Simulation summary

Crystal & Symmetry & Case & Functional & Remark & Result \\
\hline
elemental silicon & #227 & ordered alloy with carbon at a site fraction x = 1/16 on the silicon sublattice, neutral Si15C cell of symmetry F-43m, in tension along [111], other stresses relaxed & DFT (PBEsol) & - & σ_true at 1% tensile strain 1.71 GPa; σ_true at 2.5% tensile strain 4.30 GPa; σ_true at 5% tensile strain 8.46 GPa; σ_true at 7.5% tensile strain 12.1 GPa; σ_true at 10% tensile strain 14.6 GPa; σ_true at 11.2% tensile strain 15.0 GPa \\
moly disilicide & #139 & C11b structure, in uniaxial strain normal to (100), lateral lattice held & RPBE & - & σ_true at 1.2% tensile strain 4.45 GPa; σ_true at 3% tensile strain 10.6 GPa; σ_true at 6% tensile strain 19.3 GPa; σ_true at 9% tensile strain 26.4 GPa; σ_true at 12% tensile strain 32.0 GPa; σ_true at 15% tensile strain 36.3 GPa \\
germanium & #227 & in uniaxial strain normal to (100), lateral lattice held & RPBE & - & σ_true at 1.2% tensile strain 1.18 GPa; σ_true at 3% tensile strain 2.80 GPa; σ_true at 6% tensile strain 5.23 GPa; σ_true at 9% tensile strain 7.45 GPa; σ_true at 12% tensile strain 9.19 GPa; σ_true at 15% tensile strain 10.6 GPa \\
zinc monoxide & #186 & wurtzite structure, in tension along [0001], other stresses relaxed & r2SCAN meta-GGA & - & σ_true at 15% tensile strain 27.0 GPa; σ_true at 16.6% tensile strain 28.0 GPa; σ_true at 17.5% tensile strain 27.6 GPa; σ_true at 18.1% tensile strain 27.1 GPa; σ_true at 18.8% tensile strain 23.7 GPa; σ_true at 20% tensile strain 5.53 GPa \\
aluminium nitride & #186 & ordered alloy with yttrium at a site fraction x = 1/8 on the aluminum sublattice, wurtzite structure, neutral Al7YN8 cell of symmetry P3m1, in tension along [0001], other stresses relaxed & r2SCAN meta-GGA & - & σ_true at 1% tensile strain 2.81 GPa; σ_true at 2.5% tensile strain 7.12 GPa; σ_true at 5% tensile strain 14.3 GPa; σ_true at 7.5% tensile strain 21.0 GPa; σ_true at 10% tensile strain 26.8 GPa; σ_true at 12.5% tensile strain 30.1 GPa \\
Rh & Fm-3m & under a constant hydrostatic tension of 2 GPa, in tension along [100], other stresses relaxed, stress and strain counted from the hydrostatic state & r2SCAN meta-GGA & run without spin, though a magnetic state lies lower at the highest stress & σ_true at 1% tensile strain 3.19 GPa; σ_true at 2.5% tensile strain 7.79 GPa; σ_true at 5% tensile strain 14.8 GPa; σ_true at 7.5% tensile strain 20.9 GPa; σ_true at 10% tensile strain 25.9 GPa \\
aluminium & #225 & under a constant hydrostatic pressure of 4 GPa, in tension along [100], other stresses relaxed, stress and strain counted from the hydrostatic state & RPBE & past the first instability in r2SCAN & σ_true at 35% tensile strain 15.7 GPa; σ_true at 37.5% tensile strain 15.8 GPa; σ_true at 40% tensile strain 15.8 GPa; σ_true at 42.5% tensile strain 15.7 GPa; σ_true at 45% tensile strain 15.5 GPa \\
indium monophosphide & #216 & under a constant hydrostatic pressure of 4 GPa, in tension along [111], other stresses relaxed, stress and strain counted from the hydrostatic state & DFT (PBEsol) & - & σ_true at 1% tensile strain 1.12 GPa; σ_true at 2.5% tensile strain 2.84 GPa; σ_true at 5% tensile strain 5.69 GPa; σ_true at 7.5% tensile strain 8.50 GPa; σ_true at 10% tensile strain 11.1 GPa; σ_true at 12.5% tensile strain 13.5 GPa \\
molybdenum & #229 & in uniaxial strain normal to (110), lateral lattice held & RPBE & - & σ_true at 18% tensile strain 37.5 GPa \\
SiO2 & P3121 & α-quartz structure, in tension along [2-1-10], other stresses relaxed & r2SCAN meta-GGA & past the peak, where the crystal may have given way; past the first instability in r2SCAN & σ_true at 36.9% tensile strain 34.8 GPa \\
TaN & P-6m2 & WC-type structure, in tension along [0001], other stresses relaxed & r2SCAN meta-GGA & past the first instability in r2SCAN & σ_true at 17.5% tensile strain 96.5 GPa; σ_true at 20% tensile strain 103.9 GPa; σ_true at 22.5% tensile strain 110.1 GPa; σ_true at 25% tensile strain 114.9 GPa; σ_true at 27.5% tensile strain 118.4 GPa; σ_true at 30% tensile strain 120.5 GPa \\
gallium monoarsenide & #216 & ordered alloy with phosphorus at a site fraction x = 1/8 on the arsenic sublattice, neutral Ga8As7P cell of symmetry F-43m, in tension along [111], other stresses relaxed & DFT (PBEsol) & - & σ_true at 1% tensile strain 1.34 GPa; σ_true at 2.5% tensile strain 3.25 GPa; σ_true at 5% tensile strain 6.21 GPa; σ_true at 7.5% tensile strain 8.76 GPa; σ_true at 10% tensile strain 10.9 GPa; σ_true at 12.5% tensile strain 12.3 GPa \\
hafnium(IV) oxide & #14 & baddeleyite structure, axes a < b < c, β = 100°, in uniaxial strain normal to (001), lateral lattice held & RPBE & - & σ_true at 1.2% tensile strain 3.35 GPa; σ_true at 3% tensile strain 7.74 GPa; σ_true at 4.5% tensile strain 10.3 GPa; σ_true at 5.2% tensile strain 11.1 GPa; σ_true at 5.6% tensile strain 11.3 GPa; σ_true at 6% tensile strain 11.1 GPa \\
gallium mononitride & #186 & wurtzite structure, in tension along [2-1-10], other stresses relaxed & RPBE & - & σ_true at 15% tensile strain 27.4 GPa; σ_true at 17.5% tensile strain 29.5 GPa; σ_true at 20% tensile strain 31.1 GPa; σ_true at 22.5% tensile strain 32.1 GPa; σ_true at 25% tensile strain 32.6 GPa; σ_true at 27.5% tensile strain 32.6 GPa \\
RuAl & Pm-3m & in tension along [110], other stresses relaxed & RPBE & - & σ_true at 1% tensile strain 2.63 GPa; σ_true at 2.5% tensile strain 6.38 GPa; σ_true at 5% tensile strain 12.0 GPa; σ_true at 7.5% tensile strain 16.9 GPa; σ_true at 10% tensile strain 21.1 GPa; σ_true at 12.5% tensile strain 24.7 GPa \\
cobalt disilicide & #225 & fluorite-type structure, in tension along [111], other stresses relaxed & RPBE & - & σ_true at 9.4% tensile strain 9.99 GPa; σ_true at 10% tensile strain 10.3 GPa; σ_true at 12.5% tensile strain 14.3 GPa; σ_true at 15% tensile strain 18.4 GPa; σ_true at 17.5% tensile strain 21.9 GPa; σ_true at 20% tensile strain 24.8 GPa \\
carbon & #194 & graphitic structure, in tension along [10-10], other stresses relaxed & rev-vdW-DF2 & - & σ_true at 15% tensile strain 97.4 GPa; σ_true at 17.5% tensile strain 101.0 GPa; σ_true at 18.5% tensile strain 101.5 GPa; σ_true at 20% tensile strain 101.8 GPa; σ_true at 22.5% tensile strain 100.5 GPa; σ_true at 25% tensile strain 93.0 GPa \\
wolfram & #229 & under a constant hydrostatic tension of 2 GPa, in tension along [100], other stresses relaxed, stress and strain counted from the hydrostatic state & DFT (PBEsol) & - & σ_true at 1% tensile strain 4.17 GPa; σ_true at 2.5% tensile strain 9.87 GPa; σ_true at 5% tensile strain 17.9 GPa; σ_true at 7.5% tensile strain 24.3 GPa; σ_true at 10% tensile strain 27.9 GPa; σ_true at 12.5% tensile strain 29.1 GPa \\
titanium disilicide & #70 & C54 structure, axes b < a < c, in tension along [010], other stresses relaxed & r2SCAN meta-GGA & - & σ_true at 1% tensile strain 3.14 GPa; σ_true at 2.5% tensile strain 7.42 GPa; σ_true at 5% tensile strain 13.5 GPa; σ_true at 7.5% tensile strain 18.5 GPa; σ_true at 10% tensile strain 22.4 GPa; σ_true at 12.5% tensile strain 25.4 GPa \\
elemental iron & #229 & in tension along [100], other stresses relaxed & r2SCAN meta-GGA & functionals differ widely for this metal & σ_true at 15% tensile strain 8.95 GPa; σ_true at 16.2% tensile strain 8.83 GPa; σ_true at 17.5% tensile strain 8.55 GPa \\
nickel monosilicide & #62 & MnP-type structure, axes b < a < c, in tension along [010], other stresses relaxed & r2SCAN meta-GGA & not well converged with the k-mesh, so an early peak may not be real & σ_true at 18.8% tensile strain 14.2 GPa; σ_true at 20% tensile strain 14.0 GPa \\
TiN & Fm-3m & in tension along [100], other stresses relaxed & r2SCAN meta-GGA & past the first instability in r2SCAN & σ_true at 10% tensile strain 32.0 GPa; σ_true at 12.5% tensile strain 33.8 GPa; σ_true at 15% tensile strain 34.1 GPa; σ_true at 17.5% tensile strain 33.3 GPa \\
indium monoantimonide & #216 & in tension along [100], other stresses relaxed & r2SCAN meta-GGA & - & σ_true at 1% tensile strain 0.41 GPa; σ_true at 2.5% tensile strain 1.06 GPa; σ_true at 5% tensile strain 2.19 GPa; σ_true at 7.5% tensile strain 3.39 GPa; σ_true at 10% tensile strain 4.58 GPa; σ_true at 12.5% tensile strain 5.78 GPa \\
Cu & Fm-3m & under a constant hydrostatic tension of 2 GPa, in tension along [111], other stresses relaxed, stress and strain counted from the hydrostatic state & RPBE & past the first instability in r2SCAN & σ_true at 27.5% tensile strain 15.9 GPa \\